Task: estimate the optB86b-vdW result for AbBcA BaCcB-stacked bilayer In2S3 (α-In2Se3 structure) with the tetrahedral sides facing outward (anion positions in capital letters, lowest atomic plane first) (remark: not checked against measurements; a layer's own planes slip at some shifts, so it may keep its form only by symmetry).
Answer: electrostatic potential difference (vacuum above minus vacuum below) 9.1 mV, ω_shear (rigid layers) 15.6 cm⁻¹, interlayer breathing mode of rigid layers 26.0 cm⁻¹ and V_top − V_bottom (mean electrostatic potential at each layer's atoms) 8.9 mV

Task: estimate the optB86b-vdW result for a bilayer of MoSSe (S-Mo-Se from the bottom) on MoSe2 in AbA BaB stacking (sites lettered from the bottom, anions in capitals, strained to a common lattice) (remark: not checked against measurements).
Answer: electrostatic potential difference (vacuum above minus vacuum below) 635.6 mV, ω_shear (rigid layers) 18.3 cm⁻¹ and interlayer breathing mode of rigid layers 32.5 cm⁻¹

Q: What does HSE06-D3(BJ) on r2SCAN+rVV10 geometries give for a 5-layer stack of BN in Ab Bc Ab Ca Ac stacking (anion positions in capital letters, lowest atomic plane first) (remark: not checked against measurements)?
A: The electrostatic potential difference (vacuum above minus vacuum below) is -122.8 mV and the out-of-plane 2D polarization (positive upward) is -1.087 pC/m.

Q: What does HSE06-D3(BJ) on r2SCAN+rVV10 geometries give for a 5-layer stack of MoS2 in AbA CaC BcB CbC BaB stacking (anion positions in capital letters, lowest atomic plane first) (remark: not checked against measurements)?
A: The electrostatic potential difference (vacuum above minus vacuum below) is 51.8 mV and the out-of-plane 2D polarization (positive upward) is 0.459 pC/m.

Q: What does optB86b-vdW give for a bilayer of α-In2Se3-type Ga2Se3 (fourfold side down) in AbBcA AbBcA stacking (anion positions in capital letters, lowest atomic plane first) (remark: not checked against measurements; rough, as the gap is nearly or fully closed)?
A: The electrostatic potential difference (vacuum above minus vacuum below) is -2000.8 mV.

Q: What does HSE06-D3(BJ) on r2SCAN+rVV10 geometries give for a 5-layer stack of InSe in AbbA BccB CaaC AbbA BccB stacking (anion positions in capital letters, lowest atomic plane first) (remark: not checked against measurements; rough at this method's coarser settings)?
A: The electrostatic potential difference (vacuum above minus vacuum below) is 3.2 mV and the out-of-plane 2D polarization (positive upward) is 0.028 pC/m.